DFT results

Compound; Space group; Method; Result
Hf2SbTe2; #11; r2SCAN+rVV10; "reflectivity for light of wavelength 450 nm 36 %; reflectivity for light of wavelength 550 nm 40 %; reflectivity for light of wavelength 633 nm 38 %; reflectivity for light of wavelength 650 nm 38 %"
Sn2La5P2; #64; r2SCAN+rVV10; "La 5d PDOS at EF (states/eV/La atom) 1.09; La 4f PDOS at EF (states/eV/La atom) 0.083; Sn 5s PDOS at EF (states/eV/Sn atom) 0.011; Sn 5p PDOS at EF (states/eV/Sn atom) 0.18; P 3p PDOS at EF (states/eV/P atom) 0.066"
AgLa2F8; #12; r2SCAN; electron band mass 12.00 mₑ
Pu3CuK4O12; #139; r2SCAN+U; cell volume per atom 14.6 A^3/atom
NaAlMo2O8; P-3m1; r2SCAN; "average QTAIM atomic volume of Na 8.9 Å3; average QTAIM atomic volume of Al 3.2 Å3; average QTAIM atomic volume of Mo 10.9 Å3; average QTAIM atomic volume of O 16.5 Å3"
Al2GeSe; #122; r2SCAN shifted to the HSE06 gap; "computed optical absorption onset relative to Eg 0.57 eV; direct optical absorption onset E_onset at 10 μm⁻¹ 2.69 eV; direct absorption coefficient at 589 nm 0.042 per μm; ideal solar cell efficiency for a 0.5 μm thick absorber with direct absorption only 11.2 %"
Ga4ZnPt3Ba2; #115; r2SCAN; cell volume per atom 21.2 A^3/atom
CuCeKCl6; #15; r2SCAN+rVV10; cell volume per atom 28.9 A^3/atom